monoclinic VPt4 intermetallic [No. 12], in the VAu4 lattice
functional: HSE06 hybrid DFT
calculated band gap: 0.00 eV

triclinic C13H6S12 [No. 2], under an applied pressure of 0.5 GPa
functional: r²SCAN+D4
calculated band gap: 0.81 eV

rhombohedral perovskite BiAlO3, -1% biaxial strain parallel to (10-10)
functional: GW (G0W0 from HSE06)
remark: doubtful: the step to a band edge, which was taken from another method's bands, may not hold here
calculated band gap: 4.24 eV

tetragonal Ti5W4Ir intermetallic [No. 123]
functional: DFT-LDA
calculated band gap: 0.00 eV

orthorhombic Ga1 In3 N3 Sb1 [No. 38]
functional: r²SCAN+SOC
calculated band gap: 0.00 eV

monoclinic Mn2FeNi6 intermetallic [No. 12]
functional: DFT (PBEsol)
calculated band gap: 0.00 eV

monoclinic As1 S5 W1 [No. 15], in the WPS5 lattice
functional: DFT (PBEsol)
calculated band gap: 0.00 eV

Ti5Ge2Si3 [P2/m], at 3 GPa
functional: DFT-LDA
calculated band gap: 0.00 eV

monoclinic Br7 Ga1 Se1 [No. 7], +1% uniaxial strain parallel to [100]
functional: HSE06+D3(BJ)
calculated band gap: 3.14 eV

tetragonal hafnia [No. 137]
functional: HSE06 hybrid DFT
calculated band gap: 6.34 eV
experiment: HfO2 (amorphous): band gap = 5.7 eV (electron energy loss spectroscopy)

tetragonal Pb5 S2 Se1 Te2 [No. 107], under an applied pressure of 1 GPa
functional: HSE06 hybrid DFT
calculated band gap: 0.80 eV

Hf3PtS8 [P-3m1]
functional: rSCAN
calculated band gap: 1.05 eV